Simulation summary

crystal, space group, case, theory, remark, result
tetragonal Ru2Al3, "I4/mmm, #139", "Fuchs–Sondheimer p = 0, no grain-boundary scattering, averaged over orientations", r²SCAN+SOC + a Boltzmann size-effect model, not checked against measurements; its bulk resistivity comes from a calculation that missed its lab check, "film resistivity ρ at t = 5 nm, T = 295 K 32.5 μΩ·cm; film resistivity ρ at t = 10 nm, T = 295 K 23.0 μΩ·cm; film resistivity ρ at t = 20 nm, T = 295 K 17.7 μΩ·cm; film resistivity ρ at t = 50 nm, T = 295 K 14.3 μΩ·cm"
intermediate of the gas-phase oxidative addition RhCp + Si2H6 → Rh(SiH3)2Cp, -, "triplet electronic state, with both the bonds the reaction breaks and those it forms", PBE0-D3(BJ)//ωB97X-D3(BJ), not checked against measurements, "H(298 K) − ΣH(free reactants, 298 K) -147.2 kJ/mol"
"Hf(NMe2)4 adsorbed on Ru(0001), with a full layer of H in fcc hollows", -, molecularly adsorbed at 0.99 per nm², r²SCAN+rVV10, "partly dissociated, with a bond stretched by over 18%; a bond of the surface opens", length of the shortest adsorbate-to-surface Hf-Ru bond 3.09 Å; length of the shortest adsorbate-to-surface N-H bond 1.03 Å; largest Δd(Hf-N) on adsorption 0.482 Å; largest Δd(C-N) on adsorption 0.027 Å; largest Δd(C-H) on adsorption -0.012 Å
"F/NH-terminated amorphous Si3N4 (4.3 F nm⁻², 4.3 NH nm⁻²)", -, "tetrakis(dimethylamido)hafnium adsorbed, simulation cell cross-section 1.16 nm²", r²SCAN+rVV10, not checked against measurements; one patch of a glass that a learned potential made; the slab has a lower form, "adsorption energy for molecular (undissociated) adsorption, negative if favourable -1.39 eV"
gas-phase reaction SiPh(OMe)3 + HF → SiF(OMe)3 + C6H6, -, -, ωB97M(2)//PBE0-D3(BJ), not checked against measurements; the barrier from the reactants' complex may be much higher, "enthalpy of activation, ΔH‡, at T = 298 K for a single step, with separated reactants as the zero of enthalpy 122.8 kJ/mol"
Si vacancy near the interface of HfO2/SiO2 on Si0.75Ge0.25(001) strained to Si, -, "7.3 Å into the Si0.75Ge0.25 from interface 1, the upper (001) face of Si0.75Ge0.25 against SiO2, at a site bonded to 2 Ge + 2 Si", HSE06, one site in one model; this method missed its lab check, isotropic 29Si hyperfine parameter at the most spin-polarized atom in charge state 0 -160.4 MHz
anosovite-type Ta3N5, -, interstitial Al, r2SCAN, -, "nearest-neighbour Al–N distance, charge state +3 2.02 Å"
single W adatom on one pseudomorphic layer of Pd grown on Mo(110), -, -, r²SCAN+rVV10, "the adatom is metastable, as it's lower once it enters or rearranges the surface; the added element's arrangement is assumed", "shortest distance to an Pd atom at the most stable adsorption site 2.38 Å; adatom height at the lowest-energy site, relative to the outermost atom of the clean surface 1.50 Å; Bader charge at the preferred adsorption site 0.70 e; Hirshfeld spin moment (absolute value) of the adsorbed atom at its global-minimum adsorption site 1.44 Bohr magnetons"
monoclinic (P21/c) ZrO2 with Sc on 6.25% of the cation sites and compensating vacancies on 1.56% of the O sites, -, "clamped to the polar phase's (111) plane at +3% biaxial strain, in its own lowest orientation, one quasi-random Zr30Sc2O63 cell", PBEsol, not checked against measurements, shortest axis of the pseudocubic unit cell 4.989 Å; intermediate pseudocubic lattice parameter 5.148 Å; longest edge of the pseudocubic cell 5.350 Å
"antipolar o-HfO2 (210) film (Pbca, freestanding, 3 cation layers thick)", -, "indices defined for lattice constants 10.0, 5.2, 5.0 Å, nothing adsorbed", r²SCAN+rVV10, not checked against measurements; it may have no barrier to the lower form; only metastable, "modulus of the in-plane polar displacement uIP (cations relative to anions, slab centre) 0.083 Å; magnitude of the out-of-plane cation–anion polar displacement at the film center 0.071 Å"
"shorted BaTiO3 FeCAP (P4mm phase, (001) orientation) with SrO-terminated SrRuO3(001) on both sides", -, "17 cation-containing layers, TiO2 facing the electrodes, film at -2.2% equibiaxial strain, cubic SrRuO3 perovskite strained into registry with it, atomically abrupt, monodomain", LDA on r²SCAN+rVV10 geometries, "not checked against measurements; sensitive to spin; a band edge is near the Fermi level in r2SCAN+rVV10, so carriers may spill into the film", internal electric field along the film normal (positive along the polarization) -3.4 MV/cm
monocation [W(OH)3(H2O)3]⁺ in water solution, -, "octahedral, spin multiplicity 3", ωB97M-V/SMD//B3LYP-D4 with 12 explicit outer waters, -, mean sum of IAO partial charges on the outer water molecules 0.36 e
scission of CH3N* into CH2N* and H* on the (011) face of PtSi terminated by Si (axes b < a < c), -, -, harmonic transition-state theory on r²SCAN+rVV10//rev-vdW-DF2, the same calculation in rev-vdW-DF2 missed its lab check on barriers, "log10 of the reverse rate constant in s⁻¹ at 300 °C, per site at unit coverages 3.9"
H interstitial in amorphous In-Ga-Zn-O (In:Ga:Zn = 2:1:2), -, average of all samples, HSE06 + transition-state theory with r²SCAN prefactors, "a learned potential made the glass; the activation energy is too high, to judge by measurements", log10 of the defect diffusion coefficient in cm²/s for charge state +1 at 100 °C -18.4; log10 of the defect diffusion coefficient in cm²/s for charge state +1 at 200 °C -14.8; log10 of the defect diffusion coefficient in cm²/s for charge state +1 at 300 °C -12.5; log10 of the defect diffusion coefficient in cm²/s for charge state +1 at 400 °C -10.8
amorphous gallium zinc oxide with an atomic Ga:Zn ratio of 1:5, -, "O atom (bonded to 1 Ga and 3 Zn at 1.90 to 2.02 Å), sample 2, generated by quenching, no defect introduced", r2SCAN, such values missed their lab check; a learned potential made the glass, ¹⁷O NMR quadrupolar coupling parameter C_Q 1.38 MHz; quadrupolar asymmetry 0.89
"MgO:Be (rock salt, 4 Be_Mg in 16 f.u.)", -, "one quasi-random cell, (111) film clamped to the lattice of VN, space group P1, pseudocubic axes a ≤ b ≤ c", r²SCAN+rVV10, not checked against measurements; for one orientation of the dopants; includes local shifts around the defects, average a-axis polar displacement of magnesium atoms 0.031 Å; site-averaged Mg polar displacement δb 0.042 Å; average polar displacement of Mg along c 0.018 Å; point-charge polarization with formal ionic charges 37.8 μC/cm²
gas-phase dissociative electron attachment e⁻ + GaH(OEt) → GaH⁻ + OEt, -, -, ωB97M-V//ωB97X-D3(BJ), not checked against measurements; a structure keeps a stray imaginary mode, thermochemical threshold at 0 K 2.14 eV
Cl⁻ + WSCl3⁺ ion-pair channel of gas-phase WSCl4 under electron impact, -, -, PBE0-D3(BJ)//ωB97X-D3(BJ), not checked against measurements, thermochemical threshold at 0 K 7.10 eV
the gas-phase dissociative ionization e⁻ + HNEt2 → CH3CH2NHCH2⁺ + CH3 + 2 e⁻, -, parent molecule: diethylamine, B2GP-PLYP-D3(BJ)//ωB97X-D3(BJ), this method's mean absolute error is over its lab check's limit, thermochemical threshold at 0 K 9.03 eV
amorphous InGaZnO4 cooled from the melt at 3 K/ps, -, "Ga atom (bonded to 5 O at 1.87 to 2.13 Å), sample 8, generated by quenching, no defect introduced", LAK on r²SCAN geometries, such values missed their lab check; a learned potential made the glass, C_Q(⁷¹Ga) 12.7 MHz
NH3 surface species on a NbSi2(10-12) slab with silicon termination, -, -, r²SCAN+rVV10//rev-vdW-DF2, the same calculation in rev-vdW-DF2 missed its lab check on binding energies, adsorption free energy in the harmonic approximation at 200 °C and 10 Pa 0.21 eV; adsorption free energy in the harmonic approximation at 300 °C and 10 Pa 0.43 eV; adsorption free energy in the harmonic approximation at 400 °C and 10 Pa 0.66 eV
"fluorinated α-Al2O3(0001), with 15.3 F per nm²", -, "ligand transfer F* + NbCl5 → Cl* + NbFCl4, which hands Cl to a top Al atom (originally bonded to 3 O and 3 F), 1.37 nm² cell", HSE06-D3(BJ)//r²SCAN+rVV10, r2SCAN+rVV10 missed its lab check on barriers; a surface atom is also pulled from its site; the product has a lower form; the products lie above the transition state; the saddle covers only part of the step, "highest overall barrier between any state and a later state, with the desorption step counted 3.11 eV"
α-BeO, -, "P on the Be site, Δμi = 0 for all elements, relative to the elemental phases", HSE06, not checked against measurements, "defect formation energy E^f for a mid-gap Fermi level 9.17 eV; preferred defect charge q with the electron chemical potential at mid-gap 1 e; E_f(q = +3, EF = E_VBM) -4.52 eV; E_f(q = +1, EF = E_VBM) 4.38 eV; E_f(q = 0, EF = E_VBM) 10.07 eV; E_f(q = -1, EF = E_VBM) 15.89 eV"
(101) surface of α-cristobalite SiO2 with 4.9 Q³ silanols/nm², -, "band of the O-H stretch of OH bonded to Si (one mode per cell) at the reacting site after the step Mo(CO)6 → Mo(CO)5* + CO, supercell cross-section 1.6 nm²", r²SCAN+rVV10, the product may have lower forms, average bond length for the stretching mode 0.960 Å; Cartesian interatomic force constant along the bond 50.7 eV/Å²
4H-SiC, -, "O on the C site, 4H structure, neutral off-center O_C(h) at 1 × 10²⁰ cm⁻³, direction-averaged", HSE06 (partly with r²SCAN force constants) + T-matrix and Boltzmann transport, "the same calculation in r2SCAN missed its lab check; from a small supercell, whose images affect the defect strongly", "κL (300 K, boundary MFP 20 nm) 25.1 W/(m·K); κL (300 K, boundary MFP 100 nm) 51.1 W/(m·K); κL (300 K, boundary MFP 1000 nm) 81.5 W/(m·K)"
"wz-GaN:Mg,Ti with 4.17% Mg and 4.17% Ti as percentages of all cation sites", -, "zero stress, one Ga44Mg2Ti2N48 special quasirandom structure (SQS)", r2SCAN, not checked against measurements, static dielectric constant perpendicular to c at fixed strain 9.90; ε∥(0) for E ∥ c at fixed strain 11.11
amorphous In-Ga-Zn oxide (In:Ga:Zn = 4:2:3), -, "O atom (bonded to 1 In and 2 Zn; to 1 In and 3 Zn without the defect; 2.32 Å from the defect) at an O vacancy (charge +2; the missing O was bonded to 2 In, 1 Ga and 1 Zn; nearest metals Zn at 1.8 Å, Ga at 2.5 Å, In at 2.6 Å, In at 2.7 Å and Zn at 3.5 Å)", r2SCAN, "not checked against measurements; a learned potential made the glass; the structure isn't a minimum in HSE06; without the cell's charged background, about 0.2 eV higher per unit of positive charge; with the core hole its sign may differ", initial-state O 1s core-level binding energy shift relative to the O average in the defect-free film -0.07 eV; initial-state O 1s core-level binding energy shift relative to the same atom in the defect-free structure 0.22 eV
wurtzite Al0.67Sc0.33N with 12.5% Mg on the cation sublattice compensated by V_N on 4.17% of N sites, -, "stress-free, single Al26Sc16Mg6N46 special quasirandom structure, collective polarization reversal through the hexagonal-BN-like intermediate", r2SCAN, -, Ps = ΔP/2 along the c axis 83.6 μC/cm²
clean Si(100)-p(2×2) surface with asymmetric dimers, -, "N atom (bonded to 2 C and Zr, and to Si of the surface; one of 2 alike) of intact adsorbed ZrCp(NMe2)3, θ = 0.85 nm⁻²", r²SCAN+rVV10, "partly dissociated, with a bond stretched by over 18%", N-C bond distance 1.48 Å; N-Zr bond distance 2.47 Å; length of the N-Si bond to the substrate 1.87 Å; Δz above the uppermost heavy atom of the adsorbate-free surface 1.4 Å
TiPt8, I4/mmm, -, PBEsol, not checked against measurements, "squared Drude plasma frequency (ħω_p)² along a 33.7 eV²; (ħω_p,c)² 38.4 eV²"
unimolecular decomposition of PFCl(g) to PF(g) and Cl(g), -, -, CCSD(T)//ωB97X-D3(BJ), not checked against measurements, BDE at 0 K 3.41 eV
2H-WS2, P63/mmc, Si on W's site, DD-RSH-CAM, -, (0/-1) defect level above the top of the valence band 0.38 eV; (0/-1) defect level below the bottom of the conduction band 1.23 eV; (-1/-2) defect level above the top of the valence band 0.86 eV; (-1/-2) defect level below the bottom of the conduction band 0.76 eV